Simulation summary

* HfSSe (Pm, monoclinic): HSEsol calculated band gap 1.1 eV
* Pt10SnPb (Pmmm, orthorhombic): PET-MAD-S 1.6 (machine-learned potential) cell volume per atom 16 A^3/atom
* WZr2Mo2C5 (R3m, rhombohedral): r²SCAN average DOS within approximately ±0.2 eV of the Fermi level 0.501 states/eV per atom
* rhombohedral CoLa2MnO6: WC average DOS within approximately ±0.2 eV of the Fermi level 0.520 states/eV per atom, spin polarisation near the Fermi level -89.11 %, largest local spin magnetic moment μ_spin 2.834 μB
* CoAg3 (Pm-3m, cubic): AM05 largest local spin magnetic moment μ_spin 1.555 μB, ν_VRH 0.362, polycrystalline longitudinal sound velocity 4.165 km s⁻¹, shear sound speed (polycrystalline) 1.937 km s⁻¹, elastic-constant Debye temperature TD 262.1 K
* Ta2Ni3PdAu2 (Ibam), Ibam order with 50% unlike pairs: PBEsol polycrystalline longitudinal sound velocity 4.590 km s⁻¹, shear sound speed (polycrystalline) 2.111 km s⁻¹, elastic-constant Debye temperature TD 293.0 K
* KH2PO3Se (Cm): r²SCAN a-axis length 6.539 Å, cell parameter along the b axis 6.362 Å, c-axis lattice parameter 6.054 Å, crystal density 2.783 g/cc, mean NN distance 1.525 Å, lattice angle β of the conventional cell 109.4 degrees
* Rb4RuO4 (C2/m, monoclinic): r²SCAN (remark: doubtful) conduction-band effective mass 4.11 m_e
* SrMnCdP (P4/nmm, tetragonal): HSE06 total magnetic moment per atom 1.2 μ_B/atom
* WO3 (P-42_1m, tetragonal), -1.6% uniaxial strain along [001]: PBEsol energy difference ΔE with respect to the unstrained lattice 1.500 meV atom⁻¹, uniaxial stress (+ tensile, − compressive) -1.842 GPa
* BSe (P6_3/mmc, hexagonal): rev-vdW-DF2 polycrystalline longitudinal sound velocity 6.179 km s⁻¹, shear sound speed (polycrystalline) 3.853 km s⁻¹, elastic-constant Debye temperature TD 531.5 K
* LaCoGa5 (P4/mmm): optB88-vdW average DOS within approximately ±0.2 eV of the Fermi level 0.366 states/eV per atom